DFT results

| compound | space group | system | theory | remark | result |
|---|---|---|---|---|---|
| In6ReSe7 | P1, #1 | intermediate pair | rVV10 | - | E_int of the pair (< 0 for attraction) -0.379 eV |
| ordered W0.875Mo0.125 | R-3m, #166 | Nb at the Mo position, 1-in-4 replacement | r²SCAN | - | electronic DOS in a window of about ±0.4 eV centered on the Fermi energy 0.463 states/eV per atom |
| CaMgLaAg | P4mm, #99 | Li at the Mg position, 1-in-8 replacement | r²SCAN | - | ΔE_sub 0.2 eV |
| Eu3Cu2Zn2P4 | P-3m1, #164 | neutral P on the Zn site, 33 atoms/cell | HSE06 | - | electronic DOS in a window of about ±0.4 eV centered on the Fermi energy 0.233 states/eV per atom; spin polarization near the Fermi level 65.65 %; net spin magnetic moment per cell 62.14 μ_B; largest atomic spin magnetic moment 6.904 μ_B |
| CuO2F2 | C2/m, #12 | - | r2SCAN+D3(BJ) | - | heat of formation -1.0 eV per atom |
| FeRh2Al8 | - | slab model of the (001) surface, approximately 11 Å thick, indexed in the ordered unit cell, with Si on the outermost Al sites | HSE06 | - | theoretical bandgap energy 0.0 eV |
| Li8TeSe3O16 | P2, #3 | neutral Li monovacancy (site 3 of 5), 28 atoms/cell | HSE06 | doubtful: the cell, or its vacuum, may be too small for this result | theoretical widest gap in the density of states around EF 2.794 eV; theoretical gap between the highest occupied and lowest unoccupied levels 2.794 eV; largest atomic spin magnetic moment 0.446 μ_B |
| Ti2Ga3(110) surface | P4/m, #83 | 13.2 Å thick film | r2SCAN+SOC | - | electronic DOS in a window of about ±0.2 eV centered on the Fermi energy 0.672 states/eV per atom |
| CoNi2Al4 | R-3m, #166 | - | PBEsol | - | electronic DOS in a window of about ±0.4 eV centered on the Fermi energy 0.284 states/eV per atom |
| AuSn(110) surface | P4/mmm, #123 | 19.5 Å thick film | r²SCAN | - | electronic DOS in a window of about ±0.2 eV centered on the Fermi energy 0.388 states/eV per atom |
| LaCoPdSb2 | Cmme, #67 | Fe at the Co position, 1-in-6 replacement | PBEsol | - | ΔE_sub 0.6 eV |
| Hf3ZrO | R-3m, #166 | Sn at the Zr position, 1-in-7 replacement | PBEsol | - | electronic DOS in a window of about ±0.4 eV centered on the Fermi energy 0.779 states/eV per atom |
| Ti6C2O(001) surface | P4_2/mnm, #136 | 4.6 Å thick film | PBEsol+DMFT | - | largest long-lived d-shell local moment in the paramagnetic state 0.219 μ_B; maximum short-time (τ = 0) d-shell moment 1.601 μ_B; mass enhancement m*/m 1.256 |
| IrCoGa2(110) surface | P4/mmm, #123 | 4.2 Å thick film | LDA | - | work function Φ 5.1 eV |
| NbPd6Zn | P4/mmm, #123 | - | r²SCAN | - | lattice parameter along the a axis 3.921 angstrom; lattice parameter c 7.759 angstrom; mass density 11.09 g/cc; mean nearest-neighbour distance 2.752 angstrom; mean bond length at the Nb site for 12-fold coordination 2.755 angstrom |
| cubic Mn2FeGa(110) surface | - | 4.0 Å thick film | PBEsol+SOC | - | work function Φ 4.6 eV |
| LuScHfO5 | Cmc2_1, #36 | N at the O position (site 2 of 5), 1-in-20 replacement | MACE-MPA-0 (machine-learned potential) | - | ΔE_sub 4.6 eV |
| Ta2W2O11 | R-3m, #166 | - | rVV10 | - | effective mass of electrons 0.71 mₑ |
| ZrAu(100) surface | P4/nmm, #129 | 12.3 Å thick film | PBEsol | - | γ_surf 2.0 J m-2 |
| Sc6InN7 | I4/mmm, #139 | C at the N position (site 3 of 4), 14.3% C substitution | r²SCAN | - | lattice parameter along the a axis 3.217 angstrom; lattice parameter c 31.84 angstrom; ⟨d⟩ from the doped site to its 6 NNs 2.286 angstrom; relative change in mean atomic volume 1.690 % |
| Sr3PbO4 | Pm-3m, #221 | - | WC | - | bulk modulus K 98 GPa |
| EuFCl(100) surface | P4/nmm, #129 | 8.0 Å thick film | r²SCAN | - | net spin moment 2.3 μB/atom |
| Pt3Se4 | I4_1/amd, #141 | - | LDA | - | electronic DOS in a window of about ±0.4 eV centered on the Fermi energy 0.358 states/eV per atom |
| Cd3Zn2Se4Te | R3m | neutral Zn vacancy (next to 3 Se and 1 Te), 40-atom cell | r²SCAN | - | theoretical gap between the highest occupied and lowest unoccupied levels 0.000 eV |
| CrAl(001) surface | P4/nmm, #129 | 11.6 Å thick film | LDA | doubtful: it includes the strain energy of another functional's geometry | γ_surf 1.4 J m-2 |
| tetragonal zircon BiVO4 | I41/amd | (100) surface, 7.3 Å film | PET-OMat-S+D3(BJ) (machine-learned potential) | - | γ_surf 0.5 J m-2 |
| Mg3ZnIn | C2/m | - | PET-OMat-S (machine-learned potential) | - | heat of formation -0.1 eV per atom |
| Ba2Pd4AuSn3 | C222 | - | r²SCAN | - | electronic DOS in a window of about ±0.4 eV centered on the Fermi energy 0.523 states/eV per atom |
| Sc6Te2Se | C2/m, #12 | - | HSE06 | - | theoretical bandgap energy 0.0 eV |
| ZrICl | Cm, #8 | - | DD-RSH-CAM | - | theoretical bandgap energy 0.8 eV |
| A15 Ta3Au | Pm-3n | Cu substituting for Ta, 1 in 24 | r2SCAN+rVV10 | - | electronic DOS in a window of about ±0.4 eV centered on the Fermi energy 0.916 states/eV per atom |
| FePt3Ga(001) surface | C2/c, #15 | 6.6 Å thick film | r²SCAN | - | γ_surf 1.5 J m-2 |